Calculated properties

According to DFT-PBEsol, InAgAuPd (space group I4̄m2, no. 119) has a C13 of 135.0 GPa, a C33 of 164.7 GPa, a C44 of 52.46 GPa, a Poisson's ratio ν_H in the Hill approximation of 0.398, a v_L (polycrystal) of 3.776 km s⁻¹ and a polycrystalline shear wave velocity of 1.553 km s⁻¹.
According to DFT-PBEsol, AlB4P4Sb (space group I-4) has a C13 of 82.80 GPa, a C33 of 242.4 GPa, a C44 of 124.5 GPa, a Poisson's ratio ν_H in the Hill approximation of 0.193, a Vickers hardness (empirical model) of 15.57 GPa and a v_L (polycrystal) of 8.573 km s⁻¹.
According to DFT-PBEsol, ZnNiAgLa (space group R3m, no. 160) has a C13 of 60.39 GPa, a C33 of 101.8 GPa, a C44 of 25.80 GPa, a Poisson's ratio ν_H in the Hill approximation of 0.350, a v_L (polycrystal) of 3.873 km s⁻¹ and a polycrystalline shear wave velocity of 1.861 km s⁻¹.
At the DFT-PBEsol level, V₂ScLuO₈ (space group I4̄m2, no. 119) shows a C13 of 99.59 GPa, a C33 of 315.9 GPa, a C44 of 40.20 GPa, a Poisson's ratio ν_H in the Hill approximation of 0.344, a v_L (polycrystal) of 6.593 km s⁻¹ and a polycrystalline shear wave velocity of 3.218 km s⁻¹.